Computed values

DFT-LDA predicts that the (0001) surface of ZnTi4N3 [P63/mmc] has a surface energy per unit area of 2.02 J m-2.
r2SCAN meta-GGA predicts that the (01-18) face of LaGd2Ni9 [R-3m, No. 166] has a surface energy per unit area of 1.65 J m-2.
r2SCAN meta-GGA predicts that the (112) face of TaCo2B2 [I4/mmm, No. 139] (without spin polarization) has a surface energy per unit area of 3.02 J m-2.
r2SCAN+U gives the (11-22) surface of KNiIO6 [P312] (no spin) a surface energy per unit area of 0.64 J m-2.